isolated Nb adatom on Mo(100)
functional: transition-state theory on r2SCAN+rVV10 with PBEsol's prefactor
remark: this method missed its lab check on barriers; the slab's magnetism may be an artefact; the prefactor is assumed, and may be tenfold off
rate per path of exchange with a surface atom (25 °C): 1.5e-14 s⁻¹
rate per path of exchange with a surface atom (100 °C): 3e-09 s⁻¹
rate per path of exchange with a surface atom (250 °C): 0.0033 s⁻¹
rate per path of exchange with a surface atom (400 °C): 7.2 s⁻¹

V_O defect in the interface region of HfO₂ on GaN(0001), 0.8 Å into the amorphous HfO2 from interface 1, the Ga face, (0001), of GaN against HfO2, total charge +2, reaction: H in the O vacancy + H on a nearby anion → the vacancy + H2
functional: HISS + transition-state theory with a kT/h prefactor
remark: one path at one site in one model; may include a change elsewhere in the stack; not checked against measurements
log10 of the zero-point-corrected reverse rate per second (at 125 °C): 7.8
log10 of the zero-point-corrected reverse rate per second (at 400 °C): 10.1

indium zinc oxide (amorphous, 1 In per 1 Zn), O atom (bonded to 4 In; 2.40 Å from the defect) at an O vacancy (charge +2; the missing O was bonded to 4 In; nearest metals In at 2.2 Å, In at 2.3 Å, In at 2.4 Å, In at 2.8 Å and Zn at 3.2 Å)
functional: r2SCAN
remark: not checked against measurements; a learned potential made the glass; without the cell's charged background, about 0.2 eV higher per unit of positive charge; with the core hole its sign may differ
initial-state O 1s binding-energy shift (relative to its element's mean in the defect-free film): 0.69 eV
initial-state O 1s binding-energy shift (relative to the same atom without the defect): 0.32 eV

tetragonal (P42/nmc) ZrO2 with La on 6.25% of the cation sites and compensating vacancies on 1.56% of the O sites, clamped to the polar phase's (111) plane at -1% biaxial strain, in its own lowest orientation, one quasi-random Zr30La2O63 cell
functional: r2SCAN+rVV10
remark: this method missed its lab check
energy relative to the polar Pca21 film: -7.9 meV per formula unit

amorphous Ga-Zn oxide (Ga:Zn = 1:1), O atom (bonded to 2 Ga and 1 Zn; 2.92 Å from the defect) at an O vacancy (charge 0; the missing O was bonded to 2 Ga and 2 Zn; nearest metals Ga at 1.2 Å, Ga at 1.6 Å, Zn at 2.4 Å, Zn at 2.4 Å and Zn at 3.4 Å)
functional: r2SCAN
remark: such values missed their lab check; a learned potential made the glass
quadrupole coupling C_Q of ¹⁷O: 5.24 MHz
field-gradient asymmetry η: 0.72

alpha-quartz silicon(IV) oxide, S–Zr defect pair (S_O–Zr_Si), net spin 1 μB at charge +3 and 0 μB at charge +2, in a metastable form at charge +2
functional: HSE06
remark: it has rearranged away from the named sites; an unsure charge correction
transition level above valence band (+3/+2): 1.09 eV
transition level below conduction band (+3/+2): 6.73 eV

Si–N bond cleavage in the silicon nitride cluster model Si(NH₂)(OH)₂-NHSiH₃ by two HF molecules in aqueous solution, 3 further explicit waters, etchant at 1 mol/L, its parts already together, associative path
functional: ωB97M-V/SMD//B3LYP-D4
remark: this method missed its lab check
electronic energy of the reactant complex relative to the separated reactants: -78.1 kJ/mol
electronic energy of the first transition state relative to the separated reactants (Si-F forms and H transfer): -66.0 kJ/mol
electronic energy of the first intermediate relative to the separated reactants (adduct): -120.5 kJ/mol
electronic energy of the second transition state relative to the separated reactants (2 H transfers): -90.7 kJ/mol
electronic energy of the second intermediate relative to the separated reactants (adduct): -139.1 kJ/mol
electronic energy of the product complex relative to the separated reactants: -176.8 kJ/mol

vitreous SrTiO₃, reaction Sr-O + HCl → Sr-Cl + H-O of one molecule with one Sr-O bond, at one 2.59 Å bond picked as typical, with the attacked Sr bonded to 7 O, and the leaving O to 1 Ti and 3 Sr at angles of 89°, 97° and 110° to the bond, in the product
functional: r2SCAN+rVV10
remark: a learned potential made the glass; other bonds change too; the molecule falls apart with no barrier
Bader charge of the attacked Sr: 1.61 e
Bader charge of the leaving O: -1.32 e
Bader charge of the molecule's Cl: -0.76 e
Bader charge of the transferred H: 0.59 e

Si₂H₆* → SiH₃SiH₂* + H* on TaSi₂(101̄2), Si-terminated, 7.9 CH₃ nm⁻² precoverage, 1.53 nm² cell
functional: r2SCAN+rVV10//rev-vdW-DF2
remark: the same calculation in rev-vdW-DF2 missed its lab check on clean surfaces' barriers; the layer has a lower arrangement that the search missed; the layer rearranges into a higher form than its reference, and a lower one may exist; the barrier may be too low, as DFT didn't follow the whole path; it binds differently on the clean surface; the clean surface's value is doubtful
energy of the transition state less that on the clean surface, both relative to the gas: 1.21 eV

reaction WBr₅(g) + 5/2 CH₃CH(CH₃)OH(g) → W(s) + 5/2 CH₃C(CH₃)O(g) + 5 HBr(g)
functional: RPBE//rev-vdW-DF2
remark: this method missed its lab check, putting depositions too far uphill
electronic reaction energy: 2.23 eV
reaction free energy with each gas at 1 bar (200 °C): -1.24 eV
reaction free energy with each gas at 1 bar (300 °C): -1.82 eV
reaction free energy with each gas at 1 bar (400 °C): -2.40 eV

SiCl₃–H bond-breaking step SiHCl₃* → SiCl₃* + H* on Si-terminated t-MoSi₂(112) with 1.8 C₆H₆ nm⁻² preadsorbed, 1.65 nm² cell
functional: RPBE//rev-vdW-DF2
remark: any barrier to entering the layer is left out; only an estimate, as no saddle converged
energy of the transition state relative to the gas-phase reactant: 1.00 eV

bare Ag(111), ordered monolayer of the phosphonic acid C6H2F5O3P (R-PO(OH)2 → RPO3H* + ½ H2, R = pentafluorophenyl), 2.78 molecules per nm², 1 per cell
functional: BEEF-vdW on rev-vdW-DF2 geometries
remark: not checked against measurements
reaction energy per molecule (from the uncoated surface and the gas, negative if favourable): -1.08 eV
work function of the uncoated surface: 4.65 eV

hafnon (hafnium(IV) silicate), Ge replacing Hf (Ge_Hf), charge +1, spin 1/2, about C1 symmetry, nucleus: O with 1 Si at 1.67 Å and 1 Hf at 2.16 Å, with the most spin
functional: r2SCAN on HSE06 geometries
remark: in a test radical the isotropic part was over 25% off the all-electron value
isotropic ¹⁷O hyperfine coupling a: -78.4 MHz
axial ¹⁷O hyperfine coupling b (A∥ = a + 2b): -96.8 MHz

Nb₃Al (triniobium aluminide) (space group Pm3̄n), free-standing 1.76 nm thick (100) film, 13 atomic layers, both faces Al/Nb-terminated
functional: PBEsol on rescaled r2SCAN geometries
remark: functionals differ widely on its moments
largest atomic magnetic moment: 0.00 μB

bare Al(111), ordered monolayer of the phosphonic acid C12H27O3P (R-PO(OH)2 → RPO3H* + ½ H2, R = dodecyl), 4.84 molecules per nm², 1 per cell
functional: rev-vdW-DF2
remark: this kind of calculation missed its lab check; such changes were mostly too negative; a thicker slab binds a little more weakly
change in work function on coating: -2.11 eV

4H-SiC (space group P63mc), C on Si's site next to P on Si's site, 4H polytype, charge -1, C1 symmetry
functional: RPBE at r2SCAN's lattice
remark: further local modes may be missing
bond length P-C (the shortest at the defect): 1.714 Å
mean distance from C to 3 C neighbours (for the defect's C): 1.591 Å

H-passivated AlN(0001), except at the reaction site, reaction SiH3* + H* → SiH4(g) (recombinative desorption) at two neighbouring top atoms (Al-SiH3 and Al-H), H on three top atoms in four, 1.00 nm² cell
functional: RPBE//r2SCAN+rVV10
remark: not checked against measurements
reaction energy (to the separated products): 2.24 eV

thermal ALD of Ir on Ir(111) using IrF₆ and CH₃CH₂OH, doses: 10 Pa for 2 s then 100 Pa for 10 s, with 5 s purges
functional: a mean-field microkinetic model on RPBE//rev-vdW-DF2 (worse than guessing on published processes)
remark: this model missed its lab check; etching, with solid C favoured; that may be false, as this functional puts deposition too far uphill; not yet steady; etching may be this functional's error
net Ir growth per cycle (400 °C): -2.6 atoms/nm²

In-Ga-Zn oxide (amorphous, 4:1:1 metal atomic ratio), In atom (bonded to 6 O; 3.89 Å from the defect) at an O vacancy (charge 0; the missing O was bonded to 2 In, 1 Ga and 1 Zn; nearest metals Zn at 1.7 Å, Ga at 1.7 Å, In at 2.4 Å, In at 2.4 Å and Ga at 3.3 Å)
functional: r2SCAN
remark: such values missed their lab check, which had only other elements; a learned potential made the glass
quadrupole coupling C_Q of ¹¹⁵In: -176 MHz
field-gradient asymmetry η: 0.85

product complex (PC) for the ligand exchange In(C₂H₅)(CH₃)₂(g) + Zn(C₂H₅)₂(g) → In(C₂H₅)₂(CH₃)(g) + Zn(C₂H₅)(CH₃)(g), singlet
functional: ωB97X-D3(BJ)
entropy at 298 K and 1 bar relative to the separated reactants: -192.1 J/(mol K)
total Hirshfeld charge on the first reactant's atoms: -0.07 e

bixbyite diindium trioxide, Ru replacing In (Ru_In), on the In site with 6 O neighbours at a mean 2.18 Å, net spin 3 μB at charge +2 and 2 μB at charge +1
functional: r2SCAN
remark: such values missed their lab check
relaxation energy (charge +2, from the geometry of charge +1): 0.61 eV
Huang Rhys factor (charge +2, from the geometry of charge +1): 12
effective phonon energy (charge +2, along the +2/+1 configuration coordinate): 43 meV
relaxation energy (charge +1, from the geometry of charge +2): 0.60 eV
Huang Rhys factor (charge +1, from the geometry of charge +2): 12
effective phonon energy (charge +1, along the +2/+1 configuration coordinate): 42 meV

RuSi (ruthenium monosilicide) (space group Pm3̄m), Hf diffusion via vacancies, on Ru's site, paired with a vacancy of Ru
functional: r2SCAN
remark: not checked against measurements; may not be converged with the cell's size
solute-vacancy binding energy (positive if they attract): 0.38 eV

Al(CH3CH(CH2)CH3)3 adsorbed on Al/Ni-terminated NiAl(110) precovered with 1.8 acac per nm², 1.64 nm² cell, acac: acetylacetonate
functional: r2SCAN+rVV10//rev-vdW-DF2
remark: the same calculation in rev-vdW-DF2 missed its lab check on clean surfaces
adsorption energy (negative if bound): -1.36 eV

the aqueous cleavage of the Si-O bond of Si((CH2)3NH2)(OH)2-OSiH3 (a cluster model of a low-k film or a silane's monolayer) by acid hydrolysis with H3O⁺, 3 further explicit waters, etchant at 1 mol/L, associative path
functional: ωB97M-V/SMD//B3LYP-D4
remark: this method missed its lab check; a structure keeps a stray imaginary mode
electronic energy of the first transition state relative to the separated reactants (Si-O forms): -57.2 kJ/mol

amorphous In-Ga-Zn oxide (In:Ga:Zn = 1:4:1), O atom (bonded to 2 Ga and 2 Zn at 1.87 to 2.33 Å), defect-free, quenched sample 3
functional: HSE06 on r2SCAN geometries
remark: such values missed their lab check; a learned potential made the glass
quadrupole coupling C_Q of ¹⁷O: 4.93 MHz

single Y atom on bicrystalline freestanding monolayer h-BN, 21.8° tilt boundary, 5-7 ring structure with N-N bonds, where it lands from above, in a periodic sheet of 96 atoms
functional: HSE06+rVV10 on r2SCAN+rVV10 geometries
remark: the cell has a second, opposite boundary
highest filled level relative to the vacuum (on the atom's side): -3.34 eV
lowest empty level relative to the vacuum (on the atom's side): -2.20 eV

sphalerite-structure ZnS:Ca (16.7 at.% of cations), stress-free, one quasi-random Zn40Ca8S48 cell
functional: HSE06 on r2SCAN+rVV10 geometries
remark: this method missed its lab check
theoretical band gap (counting any defect levels): 3.44 eV

reaction Ru(EtCp)2(g) + 1/2 [Al(N(CH3)2)3]2(g) → RuAl(s) + 2 cyclo[C(CHCH3)CHCHCHCH](g) + 3 CH3NCH2(g) + 5/2 H2(g)
functional: RPBE//rev-vdW-DF2
remark: this method missed its lab check, putting depositions too far uphill
electronic reaction energy: 4.73 eV
reaction free energy with each gas at 1 bar (200 °C): -0.75 eV
reaction free energy with each gas at 1 bar (300 °C): -1.71 eV
reaction free energy with each gas at 1 bar (400 °C): -2.68 eV

initially bare (110)-oriented rutile SnO₂ after replacement of 3.1 × 10¹⁴ O atoms/cm² with 2 F per atom removed, reaction O(surface) + F2(g) → 2 F(surface) + 1/2 O2(g), 1.29 nm² cell
functional: r2SCAN+rVV10
remark: not checked against measurements; sensitive to the slab's thickness
mean reaction energy (from zero up to this coverage): -5.17 eV

wurtzite GaN (space group P63mc), Nb on Ga's site, charge +1, 1 unpaired electron, no free-carrier scattering, 1e20 defects/cm³
functional: HSE06 (partly with r2SCAN force constants) + T-matrix and Boltzmann transport
remark: the same calculation in r2SCAN missed its lab check on dopants that give free carriers; the defect's scattering is probably a little low; leaves out scattering by the defect's spin or reorientation; from a small supercell, whose images affect the defect strongly
mean phonon-defect scattering rate (1 THz): 0.37 ns⁻¹
mean phonon-defect scattering rate (1.5 THz): 3.1 ns⁻¹
mean phonon-defect scattering rate (2 THz): 43 ns⁻¹
mean phonon-defect scattering rate (3 THz): 100 ns⁻¹
mean phonon-defect scattering rate (4 THz): 47 ns⁻¹
mean phonon-defect scattering rate (6 THz): 35 ns⁻¹

H₂* on NH-precovered Ru(0001), 9.8 NH nm⁻², 1.02 nm² cell
functional: optB88-vdW//rev-vdW-DF2
remark: the same calculation in rev-vdW-DF2 missed its lab check on clean surfaces; it may split as it lands; it binds differently on the clean surface
change in adsorption energy from the clean surface (positive if weaker): 0.32 eV

oxidation of the Si-H bond of SiH₂(SiH₃)-H by H₂O₂ in F⁻-containing aqueous solution, SiH₂(SiH₃)-H modelling Si, 3 further explicit waters, etchant at 1 mol/L, its parts already together, multistep oxidation
functional: LC-ωPBE-D3(BJ)/SMD//B3LYP-D4
remark: this method missed its lab check; the change with temperature is unreliable
log10 of the Eyring rate per bond in s⁻¹ (80 °C, 1 mol/L of preassociated etchant): -10.1